transition-state theory on HSE06-D3(BJ)//r2SCAN+rVV10 gives MoO2Cl2 adsorbed on a full inhibitor layer of (dimethylamino)dimethyl(octyl)silane (bound by SiMe2(nOct)(NMe2) + H* → SiC10H23* + C2H7N; 2.8 per nm²), less one molecule per cell, on amorphous SiO₂ with 4.1 OH/nm² (1.45 nm² periodic slab model) (remark: not checked against measurements; one patch of a glass that a learned potential made; the reference layer relaxed to a lower form; the slab has a lower form; with estimated vibrations) a log10[k_des,mol (s⁻¹)] at 250 °C of 10.9 and a log10[k_des,mol (s⁻¹)] at 400 °C of 12.6.
transition-state theory on rev-vdW-DF2//r2SCAN+rVV10 predicts that tetrakis(ethylmethylamido)hafnium adsorbed on a full inhibitor layer of pyridine (bound by pyridine → pyridine*; 2.5 per nm²) on clean ruthenium (0001) surface (1.57 nm² periodic slab model) (remark: not checked against measurements; with estimated vibrations) has a log10[k_des,mol (s⁻¹)] at 150 °C of 11.6.
transition-state theory on r2SCAN+rVV10 predicts that bis(ethylcyclopentadienyl)ruthenium adsorbed on a full inhibitor layer of (dimethylamino)trimethylsilane (bound by SiMe3(NMe2) + H* → SiC3H9* + C2H7N; 3.1 per nm²) on HfO₂(1̄11) (monoclinic, hydroxylated, terminal OH 2.3/nm², bridging OH 2.3/nm²) (1.31 nm² periodic slab model) (remark: not checked against measurements; crowded by its periodic images; with estimated vibrations) has a log10[k_des,mol (s⁻¹)] at 150 °C of 11.8.
transition-state theory on optB88-vdW//r2SCAN+rVV10 gives TiI4 adsorbed on a full inhibitor layer of aniline (bound by aniline → C6H6N* + ½ H2; 5.4 per nm²), less one molecule per cell, on clean copper (111) surface (1.48 nm² periodic slab model) (remark: not checked against measurements; with estimated vibrations) a log10[k_des,mol (s⁻¹)] at 250 °C of 12.5.